Simulation summary

rVV10 run on monoclinic Hf2 Nb1 S8 Sn1 (No. 10) finished: formation energy = -1.2 eV/atom